Simulation summary

G0W0@ωB97X-D3(BJ)//ωB97X-D3(BJ) predicts that gaseous Y(NEtMe)2(OH) (name: bis(ethylmethylamido)(hydroxo)yttrium) (remark: not checked against measurements) has a binding energy of occupied level 19, counted from the highest, with levels of like energy grouped of 28.2 eV and a binding energy of occupied level 20, counted from the highest, with levels of like energy grouped of 31.6 eV.
G0W0@ωB97X-D3(BJ)//ωB97X-D3(BJ) gives gaseous WF6(thf) (name: hexafluoro(tetrahydrofuran)tungsten) (remark: not checked against measurements) a binding energy of occupied level 19, counted from the highest, with levels of like energy grouped of 17.8 eV, a binding energy of occupied level 20, counted from the highest, with levels of like energy grouped of 18.1 eV, a binding energy of occupied level 21, counted from the highest, with levels of like energy grouped of 18.3 eV, a binding energy of occupied level 22, counted from the highest, with levels of like energy grouped of 18.8 eV, a binding energy of occupied level 23, counted from the highest, with levels of like energy grouped of 20.9 eV and a binding energy of occupied level 24, counted from the highest, with levels of like energy grouped of 20.9 eV.